{"formula": "MnZnO₂", "sg": "P3m1, no. 156", "case": "(0001) biaxial strain, ε = +3%", "xc": "rigid-ion Morse (force field)", "volume [Å³ per atom]": 12.6}
{"formula": "Ce₃ZrO₈", "sg": "P4/mmm, no. 123", "xc": "SevenNet-l3i5 (machine-learned potential)", "volume [Å³ per atom]": 13.0}
{"formula": "Na₂CdVF₇", "sg": "Imma, no. 74", "xc": "PBE+U", "volume [Å³ per atom]": 15.0}
{"formula": "Ga₃AlP₄", "sg": "R3m, no. 160", "xc": "GFN1-xTB (tight binding)", "volume [Å³ per atom]": 22.2}